Calculated properties

ligand redistribution MoH$_3$Cl$_2$(g) + SiH$_4$(g) → MoH$_4$Cl(g) + SiH$_3$Cl(g) by CCSD(T)//ωB97X-D3(BJ) (remark: not checked against measurements) => reaction enthalpy at 298 K 73.1 kJ/mol
gas-phase abstraction Rh(EtCp)(chd) + OH → Rh(cyclo[C(CHCH3)CHCHCHCH])(chd) + H2O, chd: 1,3-cyclohexadiene by PBE0-D3(BJ)//ωB97X-D3(BJ) (remark: the same calculation in ωB97M-V missed its lab check on transition metals' reaction enthalpies) => reaction enthalpy at 298 K -123.4 kJ/mol
ligand redistribution SnHCl$_3$(g) + AlH$_3$(g) → SnH$_2$Cl$_2$(g) + AlH$_2$Cl(g) by PBE0-D3(BJ)//ωB97X-D3(BJ) (remark: not checked against measurements) => reaction enthalpy at 298 K -84.8 kJ/mol
ligand redistribution TaH$_3$Cl$_2$(g) + AlH$_3$(g) → TaH$_4$Cl(g) + AlH$_2$Cl(g) by r2SCAN-D4//ωB97X-D3(BJ) (remark: not checked against measurements) => reaction enthalpy at 298 K 48.4 kJ/mol
gas-phase conversion of W(CH$_3$O)Br$_4$ to W(CH$_3$O)$_2$Br$_3$ via protonolysis by CH$_3$OH with release of HBr by PBE0-D3(BJ)//ωB97X-D3(BJ) (remark: the same calculation in ωB97M-V missed its lab check on transition metals' reaction enthalpies; strong spin-orbit coupling is left out) => reaction enthalpy at 298 K -22.9 kJ/mol
gas-phase protolysis NbCp(CO)4 + N2H4 → Nb(NH2NH)(CO)4 + CpH by r2SCAN-D4//ωB97X-D3(BJ) (remark: the same calculation in ωB97M-V missed its lab check on transition metals' reaction enthalpies) => reaction enthalpy at 298 K 121.5 kJ/mol
gas-phase reaction of Rh(hfac)(CO)$_2$ with N$_2$H$_4$ giving Rh(NH$_2$NH)(CO)$_2$ and hexafluoroacetylacetone (enol form), Hhfac: hexafluoroacetylacetone (enol), hfac: hexafluoroacetylacetonate by ωB97M-V//ωB97X-D3(BJ) (remark: this method missed its lab check on transition metals' reaction enthalpies) => reaction enthalpy at 298 K 81.2 kJ/mol, Gibbs energy of reaction at 100 °C and 1 bar 69.4 kJ/mol, Gibbs energy of reaction at 200 °C and 1 bar 65.6 kJ/mol, Gibbs energy of reaction at 300 °C and 1 bar 61.8 kJ/mol, Gibbs energy of reaction at 400 °C and 1 bar 57.9 kJ/mol
the gas-phase ligand exchange Ni(CH2CHCH2)2 + Ga(CH3)3 → Ni(CH2CHCH2)(CH3) + Ga(CH2CHCH2)(CH3)2 by PBE0-D3(BJ)//ωB97X-D3(BJ) (remark: not checked against measurements) => reaction enthalpy at 298 K 148.1 kJ/mol
the gas-phase silylation VCl4 + Si2H6 → V(SiH3)Cl3 + SiH3Cl by PW6B95-D3(BJ)//ωB97X-D3(BJ) (remark: not checked against measurements) => reaction enthalpy at 298 K 16.7 kJ/mol
addition reaction MoO$_2$(acac)2 + NH$_3$ → Mo(NH$_2$O)(acac)2(OH) in the gas phase, acac: acetylacetonate by ωB97M-V//ωB97X-D3(BJ) (remark: not checked against measurements) => reaction enthalpy at 298 K 144.9 kJ/mol, Gibbs energy of reaction at 100 °C and 1 bar 196.7 kJ/mol, Gibbs energy of reaction at 200 °C and 1 bar 211.0 kJ/mol, Gibbs energy of reaction at 300 °C and 1 bar 225.3 kJ/mol, Gibbs energy of reaction at 400 °C and 1 bar 239.4 kJ/mol
gas-phase conversion of SnClI to SnI$_2$ via protonolysis by HI with release of HCl by PBE0-D3(BJ)//ωB97X-D3(BJ) => reaction enthalpy at 298 K -19.4 kJ/mol
IrCl3 + N2O → IrOCl3 + N2 (O transfer, gas phase) by PBE0-D3(BJ)//ωB97X-D3(BJ) (remark: the same calculation in ωB97M-V missed its lab check on transition metals' reaction enthalpies; strong spin-orbit coupling is left out) => reaction enthalpy at 298 K -164.4 kJ/mol
the gas-phase protolysis SiH(N(CH3)2)3 + HCOOH → SiH(N(CH3)2)2(OCHO) + HN(CH3)2 by PW6B95-D3(BJ)//ωB97X-D3(BJ) => reaction enthalpy at 298 K -44.0 kJ/mol
the gas-phase ligand exchange WHCl5 + SiH4 → WH2Cl4 + SiH3Cl by r2SCAN-D4//ωB97X-D3(BJ) (remark: not checked against measurements) => reaction enthalpy at 298 K -43.4 kJ/mol
gas-phase conversion of SiCl$_4$ to PH$_2$SiCl$_3$ via protonolysis by PH$_3$ with release of HCl by ωB97M-V//ωB97X-D3(BJ) => reaction enthalpy at 298 K 67.0 kJ/mol, Gibbs energy of reaction at 100 °C and 1 bar 60.7 kJ/mol, Gibbs energy of reaction at 200 °C and 1 bar 58.9 kJ/mol, Gibbs energy of reaction at 300 °C and 1 bar 56.9 kJ/mol, Gibbs energy of reaction at 400 °C and 1 bar 54.9 kJ/mol
ligand redistribution GaHF$_2$(g) + BH$_3$(g) → GaH$_2$F(g) + BH$_2$F(g) by CCSD(T)//ωB97X-D3(BJ) (remark: not checked against measurements) => reaction enthalpy at 298 K -58.4 kJ/mol